## B4C [Cm], interstitial Mn
r2SCAN with HSE06 band edges results
remark: a lower state may be missing; less sure for a partly filled d or f shell; the host's gap may be too narrow
ε(-2/-1) − E_v: 3.36 eV
E_c − ε(-2/-1): 0.44 eV

## tetragonal SrTiO3 [No. 140], Ru at the Ti position (RuTi), spin magnetic moments of 2 and 1 μB in charge states 0 and -1, respectively
r²SCAN results
remark: depends on the cell's size; may include a distortion of the host itself; this method missed its lab check
acceptor ionization energy (-1/0): 1.71 eV
E_c − ε(-1/0): 0.59 eV

## ferroelectric LiNbO3 [No. 161], B at the Nb position (BNb)
HSE06 results
remark: the carriers may be the host's own; a charge may not be stable; the host's gap is unsure
ε(+3/+4) − E_v: 0.53 eV
E_c − ε(+3/+4): 4.60 eV

## 3C-SiC [F-43m], Pt on Si's site, in its lowest form at each charge
DD-r2SCAN results
remark: the spin is unsure; not checked against measurements
ε(0/+1) − E_v: 1.35 eV
∂(ε(+1/0) − E_VBM)/∂P: 5 meV/GPa
pressure coefficient of E_C − ε(+1/0): -7 meV/GPa

## α-Al2O3, Mo at the Al position (MoAl), spin magnetic moments of 1 and 2 μB in charge states +2 and +1, respectively
DD-r2SCAN results
ε(+1/+2) − E_v: 2.98 eV
E_c − ε(+1/+2): 7.17 eV

## interstitial platinum within the layer of free-standing single-layer 2H-MoTe2
rev-vdW-DF2 results
remark: such values missed their lab check
acceptor ionization energy (-1/0): 0.99 eV
E_c − ε(-1/0): 0.12 eV
ε(0/-1) − E_vac: -4.09 eV
ε(-2/-1) − E_v: 1.63 eV
E_c − ε(-2/-1): -0.52 eV
ε(-1/-2) − E_vac: -3.45 eV

## rhombohedral Sb2Te3 [R-3m], Co on Sb's site
r2SCAN+rVV10 with HSE06 band edges results
remark: an unsure finite-size correction; spin-orbit coupling matters here, and is left out; less sure for a partly filled d or f shell; a charge may not be stable; this method missed its lab check
ε(-2/-1) − E_v: 0.17 eV
E_c − ε(-2/-1): 0.26 eV

## Al4Sb3As [No. 215], Ru at the Al position (RuAl), chemically ordered alloy
DD-RSH-CAM results
remark: spin-orbit coupling matters here, and is left out; less sure for a partly filled d or f shell; a charge may not be stable
ε(-2/-1) − E_v: 1.44 eV
E_c − ε(-2/-1): 0.04 eV

## diamond cubic Si, substitutional Zn complexed with substitutional S (ZnSi–SSi), minimum-energy configuration at every charge state
DD-r2SCAN results
ε(0/+1) − E_v: 0.03 eV
∂(ε(+1/0) − E_VBM)/∂P: -6 meV/GPa
pressure coefficient of E_C − ε(+1/0): -11 meV/GPa

## monoclinic HfO2, Ta at the Hf position complexed with N at the O position (TaHf–NO), minimum-energy configuration at every charge state
DD-r2SCAN results
remark: its two charges lie on unlike sites or axes; not checked against measurements
acceptor ionization energy (-1/0): 5.49 eV
∂(ε(0/-1) − E_VBM)/∂P: 24 meV/GPa
pressure coefficient of E_C − ε(0/-1): -16 meV/GPa

## InGaZnO4 [No. 10], Ga monovacancy complexed with W at the In position (VGa–WIn), ordered cation arrangement, at the In site with 6 O nearest neighbours, mean distance 2.19 Å, net magnetization 1 μB in charge state +1 and 0 μB in charge state 0, metastable structure in charge state +1
r²SCAN results
remark: the same atoms are lower as another defect; this method missed its lab check
ε(0/+1) − E_v: 0.28 eV
donor ionization energy (0/+1): 1.51 eV

## Si2N2O [Cmc21], Co on Si's site, net spin 5 μB at charge 0 and 4 μB at charge -1
r²SCAN results
remark: this method missed its lab check
acceptor ionization energy (-1/0): 1.24 eV
E_c − ε(-1/0): 4.39 eV